formula  space group  system  functional  remark  result
CuSn$_2$SeS$_3$  R-3m  neutral carbon interstitial, 28-atom host supercell  r²SCAN  -  density of states within about 0.4 eV of the Fermi level 0.198 states/eV per atom
YPo  Fm-3m  bismuth replacing polonium, 6.25% Bi doping  PBEsol  -  density of states within about 0.4 eV of the Fermi level 0.654 states/eV per atom
Pt2CuS4  P2/m  Zn substituting for Cu, 1 in 4  r2SCAN+D3(BJ)  -  substitution energy -0.25 eV
EuZnAl3  F222  -  PET-OMat-S (machine-learned potential)  -  bulk modulus 59 GPa
TiHf2NbC4  P2/m  neutral Nb vacancy, 32-atom cell, from the pure elements  r²SCAN  -  formation energy 8.07 eV
Cd5S3Te2  R3m  (11-20) surface, 8.6 Å film  LDA  doubtful: it includes the strain energy of another functional's geometry  surface energy 0.34 J/m²
Rb$_2$PdSSe  Cmc2$_1$  -  HSE06  -  formation energy -1.01 eV per atom
La2Pd2SiAs  P-6m2  (11-20) surface, 10.7 Å film  HSE06  doubtful: it includes the strain energy of another functional's geometry  surface energy 1.27 J/m²
Ir$_5$ZnAl$_4$(101)  P4/mmm  film 11.7 angstroms in thickness  GAM  -  density of states within about 0.2 eV of the Fermi level 0.344 states/eV per atom
Zr$_2$V$_3$Cr  R-3m  tantalum replacing vanadium, 1 of 12 replaced  mBEEF  -  density of states within about 0.4 eV of the Fermi level 1.345 states/eV per atom
La$_2$NiGa$_6$(110)  Fm-3m  film 12.5 angstroms in thickness  v2-sregTM  -  density of states within about 0.2 eV of the Fermi level 0.508 states/eV per atom
BiMnSe3  P21/m  (010) surface, 7.3 Å film  HISS  -  magnetic moment 0.80 μB per atom